DFT results

HSE06-D3(BJ)//r2SCAN+rVV10 predicts that the etch step (*O)3TiF + HF(g) + H2O(g) → (*O)2TiF2···*OH + H2O(g) (HF adding across the Ti-O back bond, with H2O as the proton's relay; Ti in place of the reacting Si atom) on hydroxylated α-cristobalite SiO$_2$(101) (4.9 OH/nm², single silanols) (simulation cell of 1.63 nm²) (remark: r2SCAN+rVV10 missed its lab check on barriers) has a transition-state energy relative to the separated reactants of -1.17 eV and an E(TS) − E(adsorbed products) of 0.15 eV.